DFT results

We ran r2SCAN+rVV10 on CaCd2Te3 (space group Cc) and found that its K_0 is 36 GPa.
We ran GGA-PBEsol on hexagonal In3MgSc5 (space group P63/mcm) and found that its atomic volume is 22.1 A^3/atom.
We ran r²SCAN on cubic Nb3Sn and found that its a* − b* is 1.5.
We ran r2SCAN+rVV10, for one domain at 0 K on trigonal MnS4Zn3 (space group P3m1) and found that its absolute value of the piezoelectric charge constant d_33 along the c axis is 2.6 pC/N.
When wurtzite ZnO (space group P63mc) is calculated with r²SCAN, the maximum directional lattice thermal conductivity at 300 K from the Boltzmann transport equation with r2SCAN is 53.28 W/m·K.
We ran Meep, on r2SCAN on Sc12Ni6Si (space group Im-3) and found that its wire-grid PER at 365 nm is 24.1 dB and its wire-grid polarizer transmittance at 365 nm is 65 %.
We ran r²SCAN on rhombohedral CuGePS (space group R3m) and found that its ⟨σ_abs⟩/V over the 400–700 nm band for a small sphere in H₂O is 5.9 μm² per μm³.
We ran r2SCANh on Zn2SiS4 (space group I-4) and found that its E_f is -0.90 eV per atom.